Simulation summary

crystal, system, method, remark, C_Q (e²qQ/h) of ¹¹⁵In [MHz], electric-field-gradient (EFG) asymmetry η
amorphous InGaZnO4 quenched at 3 K/ps, "In atom (bonded to 6 O at 2.11 to 2.39 Å), defect-free, quenched sample 3", r²SCAN, "such values missed their lab check, which had only other elements; a learned potential made the glass; the sign means little, as η is near 1", 202, 0.94